First-principles data

AM05 run on orthorhombic BiF₃(100) surface in Pnma, slab thickness = 16.3 Å (remark: doubtful: it includes the strain energy of another functional's geometry) finished: surface energy σ = 0.77 J m-2